First-principles data

Ni3Al (Pm-3m, No. 221), nickel atoms randomly occupying aluminum lattice sites, 2.9 per 100 lattice sites, or 12% of the Al sites, begun with parallel moments, atoms at rest, averaged over directions by PBEsol + Kubo-Greenwood (remark: the extrapolation to zero broadening is over 20% unsure; spin-orbit coupling, which is left out, would probably raise it; functionals differ widely on it; any ferromagnetism of this host is weak, and may not be real) => residual resistivity ρ_↑ of the spin channel parallel to the initial magnetic moments 66 micro-ohm cm, single-spin-channel residual resistivity ρ_0 (spin antiparallel to the initial magnetisation) 83 micro-ohm cm